rock-salt YS(110) surface in #225, terminated by a half layer of YS over YS | r2SCAN | surface formation energy 1.03 J/m²
beta-Fe2O5P(110) surface in #141, terminated by a half layer of Fe2O4 over OP, Fe2O4 and OP, pattern: 2 of 2 that end so | r2SCAN | surface formation energy 1.28 J/m²
LaMg2ZnP3 in P63/mmc, (10-12) surface, ending in half a plane of P over Mg | r2SCAN | surface formation energy 0.90 J/m²
Mn(100) surface in #213, terminated by 2 Mn over Mn | r2SCAN | surface formation energy 1.89 J/m²
Cs3CoN6O12(111) surface in #202, terminated by a half layer of Cs over 3 O | r2SCAN+U | surface formation energy 0.21 J/m²
Au4Sc(101) surface in #87, terminated by Au over Au and Sc | r2SCAN | surface formation energy 1.47 J/m²
BiSc4S2(100) surface in #63, terminated by BiSc4S2 over BiSc4S2 | r2SCAN | surface formation energy 1.22 J/m²
Bi2Ca(021) surface in #63, terminated by Bi over Bi and Ca | r2SCAN+rVV10 | surface formation energy 0.59 J/m²
WMnB in Pnma, (210) surface, ending in B over W | r2SCAN | surface formation energy 3.14 J/m²
Sn4Pd2Sr3(010) surface in #12, terminated by Sn4Pd2Sr3 over Sn4Pd2Sr3 | r2SCAN | surface formation energy 0.77 J/m²
Co2GeO4 in R-3m, (11-20) surface, ending in half a plane of CoO2 over CoGeO2 | r2SCAN+U | surface formation energy 1.56 J/m²
Y4As2TeSe in P2/m, (001) surface, ending in half a plane of TeSe over 2 Y | r2SCAN+rVV10 | surface formation energy 1.19 J/m²
hexagonal InFeO3(10-10) surface in #194, terminated by FeO2 over In2O2 | r2SCAN+U | surface formation energy 1.22 J/m²
Sn2La4O(103) surface in #139, terminated by a half layer of La over La and Sn | r2SCAN | surface formation energy 0.82 J/m²
B2 IrTi(100) surface, terminated by a half layer of Ti over Ir | r2SCAN | surface formation energy 2.35 J/m²
FeB-type HfSi(210) surface, terminated by Si over Hf | r2SCAN | surface formation energy 1.58 J/m²
Nb4BaO6(101) surface in #123, terminated by a half layer of BaNb over NbO2 | r2SCAN | surface formation energy 1.69 J/m²
ordered Hf0.5Zr0.5O2(111) surface in #125, terminated by O over 2 O | r2SCAN | surface formation energy 1.22 J/m²
Na2Se2(0001) surface in #194, terminated by a half layer of Na over Se | r2SCAN+rVV10 | surface formation energy 0.47 J/m²
NiAs-type SnAu(10-10) surface, terminated by Sn over 2 Au | r2SCAN | surface formation energy 0.63 J/m²
Cu2SmGe2(001) surface in #139, terminated by a half layer of Sm over Ge | r2SCAN | surface formation energy 1.53 J/m²
CoZr4P(100) surface in #124, terminated by a half layer of P over Zr | r2SCAN | surface formation energy 1.59 J/m²
Ni7Ca3B2(10-11) surface in #166, terminated by a half layer of Ca over Ni, Ca and B | r2SCAN | surface formation energy 1.54 J/m²
PtRhYSi2(100) surface in #129, terminated by PtRhYSi2 over PtRhYSi2 | r2SCAN | surface formation energy 1.75 J/m²
K2SnBr6 in P4/mnc, (101) surface, ending in Br over KBr | r2SCAN+rVV10 | surface formation energy 0.15 J/m²
InKP2O7(110) surface in #14, terminated by O over a half layer of K2O2 and K | r2SCAN | surface formation energy 0.54 J/m²
SnCo3B(110) surface in #221, terminated by a half layer of Co over CoSnB | r2SCAN | surface formation energy 2.00 J/m²
SnC2O4(11-1) surface in #15, terminated by SnO over O | r2SCAN+rVV10 | surface formation energy 0.19 J/m²
SnAu2Cs2S4(010) surface in #70, terminated by 2 S over Cs2Au2Sn | r2SCAN+rVV10 | surface formation energy 0.32 J/m²
ZnIrRhTi(100) surface in #216, terminated by a half layer of TiZn over RhIr | r2SCAN | surface formation energy 2.83 J/m²
NiBiO3(121) surface in #11, terminated by 3 O over O | r2SCAN+U | surface formation energy 0.82 J/m²
AgTlTe(100) surface in #62, terminated by Tl over Ag | r2SCAN+rVV10 | surface formation energy 0.39 J/m²